Simulation summary

r2SCAN+rVV10 run on BaBr2 in P-3m1 finished: enthalpy of formation = -2.4 eV/atom [observed: BaBr2 (Pnma): formation enthalpy = -755 kJ/mol (298 K)]
r2SCAN+rVV10 run on BiSnRb in P6_3mc, #186 finished: net magnetization = 0.0 μ_B/atom
r2SCAN+rVV10 run on IrTe2 in Pa-3, #205 finished: G = 63 GPa, elastic modulus = 163 GPa
r2SCAN run on InTh5As4(10-110) in R-3m, #166 (remark: on (1 0 −1 10), next to Th) finished: DFT-r2SCAN reaction barrier for H2 dissociation starting from the free molecule and clean surface = 0.05 eV, r2SCAN activation energy for dissociation of adsorbed H2 = 0.22 eV, r2SCAN transition-state energy for H2 dissociation = 0.05 eV
r2SCAN+rVV10 run on HfCdBaTe4 in Ama2, #40 finished: volume per atom = 37 Å³ per atom
r2SCAN+rVV10 run on K3Au in Cmcm finished: E_compound − E_competing phases = 27 meV atom⁻¹, N(EF) = 0.34 per eV per atom
r2SCANh run on Si39C41 in C2, #5 finished: enthalpy of formation = -0.3 eV/atom
r2SCAN run on Lu4Ge3 in I-43d, #220 finished: volume per atom = 23 Å³ per atom